First-principles data

InGa2AlSb4 (space group R3m) by PET-MAD-S 1.6 (machine-learned potential) → lowest zone-center optical phonon frequency (negative if imaginary) 32.11 1/cm
KBiO3 (space group R-3c) by DFT (PBE) → lowest zone-center optical phonon frequency (negative if imaginary) 51.68 1/cm
Mg₃CdS₄ (space group #215), ε_biax = -3% in the (111) plane by DFT (PBEsol) → lowest zone-center optical phonon frequency (negative if imaginary) 71.55 1/cm, orientationally averaged electronic relative permittivity εr,∞ 4.597, long-wavelength refractive index n∞ averaged over polarisation directions 2.144, linear birefringence (e-ray index minus o-ray index) 0.023
LiScF₄ (space group #166) by DFT (PBE) → lowest zone-center optical phonon frequency (negative if imaginary) -154.9 1/cm
NaAuBr3 (space group C2/m) by DFT (PBE) → lowest zone-center optical phonon frequency (negative if imaginary) 23.43 1/cm
ZrSi₃CGe₃ (space group #160) by GFN1-xTB (tight binding) (remark: doubtful: it relaxed to a cell whose proportions differ from the given one's by over 8%) → lowest zone-center optical phonon frequency (negative if imaginary) 32.86 1/cm
YAl₄N₅ (space group #87) by DFT (PBEsol) → lowest zone-center optical phonon frequency (negative if imaginary) -150.3 1/cm, orientationally averaged electronic relative permittivity εr,∞ 6.380, long-wavelength refractive index n∞ averaged over polarisation directions 2.526, linear birefringence (e-ray index minus o-ray index) 0.028
ZrVTi₂Ge₂Si₆ (space group #5) by PET-OMat-S (machine-learned potential) → lowest zone-center optical phonon frequency (negative if imaginary) 138.2 1/cm
LiAuF₆ (space group #148), ε_biax = +1.6% in the (0001) plane by DFT (PBEsol) → lowest zone-center optical phonon frequency (negative if imaginary) 99.96 1/cm
Mg₂SnO₄ (space group #164) by rigid-ion Morse (force field) → lowest zone-center optical phonon frequency (negative if imaginary) -143.8 1/cm
PdCoB₂ (space group #119) by PET-OMat-S (machine-learned potential) → lowest zone-center optical phonon frequency (negative if imaginary) 102.5 1/cm
ZrNbN2 (space group P4/mmm) by r2SCAN meta-GGA → lowest zone-center optical phonon frequency (negative if imaginary) 135.3 1/cm
In₄NP₂As (space group #160) by DFT (PBE) → lowest zone-center optical phonon frequency (negative if imaginary) 36.01 1/cm
CsRbGe₂Cl₆ (space group #123) by PET-OMat-S (machine-learned potential) → lowest zone-center optical phonon frequency (negative if imaginary) -138.9 1/cm
Sr₂N (space group #166), under uniaxial strain of +1.6% in the [0001] direction by WC → lowest zone-center optical phonon frequency (negative if imaginary) 106.8 1/cm
wurtzite GaSb (space group P63mc), -1% biaxial strain in the (10-10) plane by DFT (PBEsol) → lowest zone-center optical phonon frequency (negative if imaginary) 30.17 1/cm
TiSi₂O₆ (space group #5) by DFT (PBEsol) → lowest zone-center optical phonon frequency (negative if imaginary) 74.51 1/cm, orientationally averaged electronic relative permittivity εr,∞ 2.887, long-wavelength refractive index n∞ averaged over polarisation directions 1.699
IrCoNiSi₆ (space group #44) by SevenNet-l3i5 (machine-learned potential) → lowest zone-center optical phonon frequency (negative if imaginary) 84.09 1/cm
YFeO3 (space group Pm-3m) by PET-OMat-S (machine-learned potential) → lowest zone-center optical phonon frequency (negative if imaginary) -179.9 1/cm
CrNbCN (space group #123) by MACE-MPA-0 (machine-learned potential) (remark: not the ground state) → lowest zone-center optical phonon frequency (negative if imaginary) -133.0 1/cm
TaSi2 (space group I4/mmm) by DFT (PBEsol) → lowest zone-center optical phonon frequency (negative if imaginary) 270.0 1/cm
BaAg₂ZrTe₄ (space group #35), external pressure of 2 GPa by MACE-MPA-0 (machine-learned potential) → lowest zone-center optical phonon frequency (negative if imaginary) 16.96 1/cm
GeSnO₄ (space group #186) by r2SCAN meta-GGA → lowest zone-center optical phonon frequency (negative if imaginary) -134.8 1/cm, orientationally averaged electronic relative permittivity εr,∞ 2.323, long-wavelength refractive index n∞ averaged over polarisation directions 1.524, linear birefringence (e-ray index minus o-ray index) 0.000
Au₅Ag₂ (space group #166) by PET-OMAD-S (machine-learned potential) → lowest zone-center optical phonon frequency (negative if imaginary) 23.51 1/cm
TiNbAl₄ (space group #38) by MACE-MPA-0 (machine-learned potential) → lowest zone-center optical phonon frequency (negative if imaginary) 171.0 1/cm
Ge9Si (space group I-4m2), +0.75% shear strain between [100] and [001] by GFN1-xTB (tight binding) → lowest zone-center optical phonon frequency (negative if imaginary) 50.05 1/cm
NaSr₂SiI (space group #99), under uniaxial strain of +2% in the [001] direction by PBEsol+D3(BJ) → lowest zone-center optical phonon frequency (negative if imaginary) 39.54 1/cm
InGaSSe (space group #187), under uniaxial strain of -3% in the [11̄00] direction by PET-OMat-S+D3(BJ) (machine-learned potential) → lowest zone-center optical phonon frequency (negative if imaginary) 17.13 1/cm
Al₃PAs₂ (space group #156) by PBE+D3(BJ) → lowest zone-center optical phonon frequency (negative if imaginary) 65.49 1/cm
CuZnO2 (space group P3m1) by DFT (PBEsol) → lowest zone-center optical phonon frequency (negative if imaginary) 32.33 1/cm
YSc₂Ga₂N₅ (space group #44) by DFT-LDA → lowest zone-center optical phonon frequency (negative if imaginary) -140.6 1/cm
CSiO₄ (space group #216) by DFT (PBE) → lowest zone-center optical phonon frequency (negative if imaginary) -214.0 1/cm, orientationally averaged electronic relative permittivity εr,∞ 2.326, long-wavelength refractive index n∞ averaged over polarisation directions 1.525, linear birefringence (e-ray index minus o-ray index) 0.000